First-principles data

Crystal & Symmetry & System & Theory & Remark & Result \\
\hline
caesium hexafluoroosmate(V) & R$\bar{3}$m, rhombohedral & [1$\bar{1}$00]–[11$\bar{2}$0] shear strain: +3.6% & HSE06 & - & average nearest-neighbor distance 2.036 Å; min. F–1NN distance 1.879 Å; maximum distance from F to its first-shell neighbors 1.880 Å \\
Rb2AcLaSe4 & P2/m & on the lattice of K2AcLaSe4 & r2SCAN & - & average nearest-neighbor distance 3.131 Å; mean bond length between the Rb site and its 6 nearest neighbours 3.411 Å \\
AgCuRb$_2$Se$_4$Zn$_2$ & C2/m, monoclinic & -2.4% strain along [100], no Poisson relaxation & r2SCAN & - & average nearest-neighbor distance 2.625 Å; min. Rb–1NN distance 3.530 Å; maximum distance from Rb to its first-shell neighbors 4.492 Å \\
AgCuMgSiTe$_4$ & I$\bar{4}$, tetragonal & in the unit cell of AgCuCdSiTe$_4$ & r2SCAN & - & average nearest-neighbor distance 2.620 Å; mean bond length between the Mg site and its 4 nearest neighbours 2.844 Å \\
GePtSrZn$_2$ & I4mm, tetragonal & in the unit cell of SrMg$_2$PtGe & r2SCAN & - & average nearest-neighbor distance 2.780 Å; mean bond length between the Zn site and its 8 nearest neighbours 2.929 Å \\
beta-cristobalite-type germanium oxide & I$\bar{4}$2d, tetragonal & +3% (001) biaxial strain & r2SCAN & doubtful: two programs disagree under PBEsol & average nearest-neighbor distance 1.749 Å; min. O–1NN distance 1.749 Å; maximum distance from O to its first-shell neighbors 1.749 Å \\
Au4AgIn & C2/m & +1.6% uniaxial strain along [001], other dimensions held & r2SCAN & - & average nearest-neighbor distance 2.917 Å; min. Ag–1NN distance 2.920 Å; maximum distance from Ag to its first-shell neighbors 3.025 Å \\
As$_2$O$_6$Pb & P$\bar{3}$1m, trigonal & in the unit cell of CdAs$_2$O$_6$ & PBEsol & - & average nearest-neighbor distance 1.889 Å; mean bond length between the Pb site and its 6 nearest neighbours 2.379 Å \\
IrRh$_3$ & Pm$\bar{3}$m, cubic & +3% strain along [001], no Poisson relaxation & r2SCAN & - & average nearest-neighbor distance 2.694 Å; min. Ir–1NN distance 2.694 Å; maximum distance from Ir to its first-shell neighbors 2.735 Å \\
Hg$_2$Mn$_3$S$_2$Te$_3$ & R3m, rhombohedral & in the unit cell of Hg$_2$Zn$_3$S$_2$Te$_3$ & r2SCAN & - & average nearest-neighbor distance 2.541 Å; average Mn-site bond length (first coordination sphere) 2.576 Å \\
BaGeNiSn$_2$ & I4mm, tetragonal & in the unit cell of SrNiSn$_2$Ge & r2SCAN & - & average nearest-neighbor distance 2.640 Å; mean bond length between the Ba site and its 17 nearest neighbours 3.515 Å \\
CaZnAl4 & F-43m & on the lattice of CaMgAl4 & r2SCAN & - & average nearest-neighbor distance 2.922 Å; mean bond length between the Zn site and its 16 nearest neighbours 3.278 Å \\
AuCl$_2$INaRb$_3$ & Pm, monoclinic & [100]–[010] shear strain: +0.75% & HSE06 & doubtful: the cell may not be fully relaxed & average nearest-neighbor distance 3.216 Å \\
BaNiO₂ & Cmcm & applied [001]–[010] shear of +1.2% & HSE06 & - & average nearest-neighbor distance 2.075 Å; min. Ni–1NN distance 1.874 Å; maximum distance from Ni to its first-shell neighbors 1.874 Å \\
Cr3Si-type Nb$_3$Rh & - & biaxially strained by +1.5% in the (001) plane, cell otherwise fixed & r2SCAN & - & average nearest-neighbor distance 2.671 Å; min. Nb–1NN distance 2.574 Å; maximum distance from Nb to its first-shell neighbors 3.192 Å \\
BaCu$_3$Rh$_2$ & P6/mmm, hexagonal & in the unit cell of BaRh$_2$Zn$_3$ & r2SCAN & - & average nearest-neighbor distance 2.689 Å; mean bond length between the Cu site and its 8 nearest neighbours 2.735 Å \\
Al$_2$HfZn & I4/mmm, tetragonal & in the unit cell of TaZnAl$_2$ & r2SCAN & - & average nearest-neighbor distance 2.694 Å; mean bond length between the Hf site and its 12 nearest neighbours 2.813 Å \\
K3MgCdBiO6 & C2 & on the lattice of K3MgCoBiO6 & HSE06 & - & average nearest-neighbor distance 2.242 Å; mean bond length between the Cd site and its 6 nearest neighbours 2.302 Å \\
ZrSnTe4 & I-4 & on the lattice of TiSnTe4 & r2SCAN & - & average nearest-neighbor distance 2.759 Å; mean bond length between the Zr site and its 4 nearest neighbours 2.756 Å \\
CdS$_3$Te$_3$Zn$_5$ & P3m1, trigonal & in the unit cell of MgZn$_5$S$_3$Te$_3$ & r2SCAN & - & average nearest-neighbor distance 2.445 Å; mean bond length between the Cd site and its 4 nearest neighbours 2.673 Å \\
Al$_3$BP$_4$ & R3m, rhombohedral & in the unit cell of Al$_3$BAs$_4$ & PBEsol & - & average nearest-neighbor distance 2.295 Å; average P-site bond length (first coordination sphere) 2.370 Å \\
TiMoN2 & I41/amd & on the lattice of TiNbN2 & r2SCAN & - & average nearest-neighbor distance 2.132 Å; mean bond length between the Mo site and its 6 nearest neighbours 2.178 Å \\
BCTi & P6$_3$/mmc, hexagonal & in the unit cell of ScBC & r2SCAN & - & average nearest-neighbor distance 1.947 Å; mean bond length between the Ti site and its 12 nearest neighbours 2.483 Å \\
MoPt$_2$ & Immm, orthorhombic & -1.5% strain along [100], no Poisson relaxation & r2SCAN & - & average nearest-neighbor distance 2.715 Å; min. Mo–1NN distance 2.718 Å; maximum distance from Mo to its first-shell neighbors 2.796 Å \\